[PBEsol] ZnSiN2 (zinc silicon nitride) (R-3m, no. 166), (11-20) slab, 5.6 Å slab: mean nearest-neighbor separation = 1.832 Å, separation of the film's two opposite outermost atomic planes = 4.556 Å, shortest nearest-neighbor distance = 1.736 Å
[PBE] AuCu3Sn4 (C2/m, no. 12), (010) slab, 4.3 Å slab: mean nearest-neighbor separation = 2.592 Å, separation of the film's two opposite outermost atomic planes = 2.885 Å, shortest nearest-neighbor distance = 2.576 Å
[PBEsol] MnTe, (110) film, about 10 Å thick, with Cd for the outermost Mn: mean nearest-neighbor separation = 2.765 Å, vertical distance between the top and bottom atoms = 8.496 Å, distance from a substituted site to the nearest host atom in the film = 2.800 Å
[PBEsol] TiSi (titanium monosilicide) (Cmmm, no. 65), (100) slab, 10.9 Å slab: mean nearest-neighbor separation = 2.610 Å, separation of the film's two opposite outermost atomic planes = 9.092 Å, shortest nearest-neighbor distance = 2.585 Å
[PBEsol] AgRu3 (P4/mmm, no. 123), (110) slab, 5.7 Å slab: mean nearest-neighbor separation = 2.594 Å, separation of the film's two opposite outermost atomic planes = 4.014 Å, shortest nearest-neighbor distance = 2.511 Å
[PBEsol] CHf4N3 (R-3m, no. 166), (11-20) slab, 4.8 Å slab: mean nearest-neighbor separation = 2.190 Å, separation of the film's two opposite outermost atomic planes = 3.295 Å, shortest nearest-neighbor distance = 2.157 Å
[r²SCAN] Au3K2 (Immm, no. 71), (100) slab, 9.7 Å slab: mean nearest-neighbor separation = 2.952 Å, separation of the film's two opposite outermost atomic planes = 7.974 Å, shortest nearest-neighbor distance = 2.661 Å
[PBEsol] CaCo4Si4Zr (C2/m, no. 12), (010) slab, 5.7 Å slab: mean nearest-neighbor separation = 2.340 Å, separation of the film's two opposite outermost atomic planes = 4.337 Å, shortest nearest-neighbor distance = 2.171 Å
[PBE] RbAlO2 (rubidium aluminate) (Pna21, no. 33), (010) slab, 4.0 Å slab: mean nearest-neighbor separation = 1.974 Å, separation of the film's two opposite outermost atomic planes = 3.279 Å, shortest nearest-neighbor distance = 1.675 Å
[PBEsol] Fe2PSi (Pmc21, no. 26), (010) slab, 17.7 Å slab (remark: doubtful): mean nearest-neighbor separation = 2.211 Å, separation of the film's two opposite outermost atomic planes = 16.73 Å, shortest nearest-neighbor distance = 2.114 Å
[LDA] MnSe (Fm-3m), (001) surface, 7.7 Å film: mean nearest-neighbor separation = 2.522 Å, separation of the film's two opposite outermost atomic planes = 5.374 Å, shortest nearest-neighbor distance = 2.487 Å
[PBEsol] GeS (germanium monosulfide) (R3m, no. 160), (11-20) slab, 7.5 Å slab: mean nearest-neighbor separation = 2.437 Å, separation of the film's two opposite outermost atomic planes = 5.626 Å, shortest nearest-neighbor distance = 2.409 Å
[PBE] Si2CGe (R3m), (11-20) surface, 5.2 Å film: mean nearest-neighbor separation = 2.008 Å, separation of the film's two opposite outermost atomic planes = 4.775 Å, shortest nearest-neighbor distance = 1.811 Å
[LDA] antifluorite sodium telluride, (111) slab, 8.2 Å slab: mean nearest-neighbor separation = 3.046 Å, separation of the film's two opposite outermost atomic planes = 5.895 Å, shortest nearest-neighbor distance = 3.026 Å
[rev-vdW-DF2] GeS2Sb2Te2 (R3m, no. 160), isolated sheet, 1 ML: mean nearest-neighbor separation = 2.801 Å, vertical distance between the top and bottom atoms = 10.55 Å, unit-cell parameter a = 4.036 Å
[PBEsol] Cu (copper), (001)-oriented film, ~14 Å thick, outermost Cu replaced by Ru: mean nearest-neighbor separation = 2.516 Å, vertical distance between the top and bottom atoms = 12.89 Å, distance from a substituted site to the nearest host atom in the film = 2.638 Å